Simulation summary

At the DFT (r2SCAN) level, Os2HfGe [Fm-3m, No. 225] shows a compression modulus of 254 GPa.